Calculations on the reaction Ir(C2H4)2(Cp)* + H* → Ir(C2H4)2* + CpH* on Ir(211) precovered with 5.5 H per nm² (simulation cell of 1.82 nm² in the surface plane) with rev-vdW-DF2 (remark: an earlier saddle may be higher) yield an Ir-C bond length in the transition state (breaking bond) of 2.80 Å, a d(C–H) at the transition state for the incipient bond of 1.43 Å, a magnitude of the TS imaginary frequency with the slab atoms held fixed of 640 cm-1, a net QTAIM charge on the adsorbate in the transition state of -0.20 e and a zero-point vibrational energy correction to the forward reaction barrier of 0.00 eV.